Calculated properties

crystal & space group & system & theory & remark & result \\
\hline
m-hafnium oxide & - & barium atom occupying a hafnium lattice site, charge -2, atom: O with 2 Hf at 1.94 to 2.04 Å and 1 Ba at 2.40 Å, 2.4 Å from the defect & r²SCAN ΔSCF & such values missed their lab check & core-level O 1s binding-energy shift (relative to the same site in the perfect crystal) -1.09 eV; core-level O 1s binding-energy shift (relative to the mean over O's sites in the perfect crystal) -1.34 eV; initial-state part of the O 1s shift (relative to the same site in the perfect crystal) -1.08 eV; final-state (screening) part of the O 1s shift (relative to the same site in the perfect crystal) -0.01 eV \\
SiOCH model surface of methylated a-SiO2 (2.8 Si-CH3/nm², 1.4 OH/nm²) & - & reaction Co(CO)3(NO) → Co(CO)2(NO)* + CO, supercell area of 1.45 nm² & HSE06-D3(BJ)//r²SCAN+rVV10 & r2SCAN+rVV10 missed its lab check on barriers; its electronic state is in doubt; one patch of a glass that a learned potential made; the slab may have a lower form & activation barrier (from the adsorbed state) 1.43 eV; transition-state energy (relative to the separated reactants) 0.86 eV \\
Mo(110) surface with a 1/2 ML (2×1) oxygen overlayer in threefold sites & - & intact adsorbed BuOH, at a coverage of 0.89/nm² & r²SCAN on r²SCAN+rVV10 geometries & - & work function with the adsorbate 4.15 eV \\
indium gallium zinc oxide & R3m & zirconium atom occupying a zinc lattice site, ordered structure, charge state +2, phonon-carrier scattering neglected, defect concentration 1×10²⁰ cm⁻³, directionally averaged & HSE06 (partly with r²SCAN force constants) + T-matrix and Boltzmann transport & the same calculation in r2SCAN missed its lab check on dopants that give free carriers; the defect's scattering is probably a little low; the real, disordered material conducts heat much less well & lattice thermal conductivity at 300 K (with only the defect's force-constant change) 22.7 W/(m K) \\
diamond cubic silicon & - & arsenic–vacancy pair, charge 0, spin 1/2, about Cs symmetry, nucleus: As with 3 Si at 2.40 to 2.41 Å, part of the defect, 3.75 Å from the atom with the most spin & r²SCAN on HSE06 geometries & the isotropic part lacks core polarization; in a test radical the isotropic part was over 25% off the all-electron value & isotropic ⁷⁵As hyperfine coupling a 63.1 MHz; axial ⁷⁵As hyperfine coupling b (A∥ = a + 2b) 1.18 MHz \\
vacant O site near the boundary between non-crystalline SiO2 and non-crystalline InGaZnO4 (model 2) & - & 2.1 Å deep in the a-InGaZnO4 layer measured from interface 2, bonded to 1 Ga, 2 In and 1 Zn & DFT-HSE06 & one site in one model; one charge is only metastable; the glass itself may hold the carrier; not converged with the cell's size; a lower structure may be missing; this method missed its lab check; includes rebonding & mass-weighted displacement ΔQ between the charge states (+2/0) 19.1 amu^½ Å \\
clean (111) surface of copper & - & AlCl3 adsorbed, supercell area of 0.88 nm² & transition-state theory on r²SCAN+rVV10 & - & Arrhenius activation energy of molecular desorption (250 °C) 1.51 eV; log10 of the prefactor of molecular desorption in s⁻¹ (250 °C) 15.9; log10 of the rate constant of molecular desorption in s⁻¹ (150 °C) -2.1; log10 of the rate constant of molecular desorption in s⁻¹ (250 °C) 1.3; log10 of the rate constant of molecular desorption in s⁻¹ (350 °C) 3.7; log10 of the rate constant of molecular desorption in s⁻¹ (450 °C) 5.3 \\
β-silicon nitride & P6_3/m & carbon atom occupying a silicon lattice site neighboring an interstitial hydrogen atom, net magnetization 1 μB (q = 0), 0 μB (q = -1), metastable geometry for q = -1 & DD-r²SCAN + one-dimensional multiphonon theory with HSE06 coupling & one charge is never the lowest (negative U); it has rearranged away from the named sites; other routes probably dominate; depends on where the coupling is taken; such values missed their lab check badly, and real capture can be far faster & direct multiphonon capture cross-section at 300 K (hole capture at charge -1) 2.2e-24 cm² \\
InP (F-43m) with Si on 3.7% of the P sites (7.3×10²⁰ cm⁻³) & - & periodic array of neutral dopants, at the undoped r2SCAN+rVV10 lattice, no spin-orbit coupling & TASK on r²SCAN geometries & not checked against measurements & calculated band gap of the undoped host 1.814 eV \\
H-terminated Ge0.875Sn0.125(001)-(2×1), pseudomorphically strained to Ge (−1.9%) & - & reaction H* + H* → H2(g) (recombinative desorption) at neighbouring atoms of two dimers in one row (Ge-H and Ge-H), surface supercell of 2.56 nm² & r²SCAN+rVV10 & this method missed its lab check on barriers; one random arrangement of the alloy & activation barrier 1.49 eV; reverse barrier (from the adsorbed products) 0.07 eV \\
gas-phase dissociation ZnEtCl⁺ → ZnCl + C2H5⁺ & - & - & ωB97M-V//ωB97X-D3(BJ) & not checked against measurements & dissociation energy at 0 K 1.42 eV \\
Si2N2O glass & - & reaction Si-O + H2O → Si-OH + H-O of one molecule with one Si-O bond, for one 1.63 Å Si–O bond selected for low transition-state energy, attacked Si coordinated by 3 O and 1 N, leaving O by 2 Si, Si–O–Si angle 120° & PBE0-D3(BJ) on r²SCAN+rVV10 geometries & barely checked against measurements; a learned potential made the glass; probably about 0.2 eV too low, to judge by coupled cluster on molecules; the attacked bond doesn't fully break & transition-state energy (relative to the free gas and the empty glass) -0.04 eV; activation barrier (from the molecule's lowest state beside the bond) 0.54 eV \\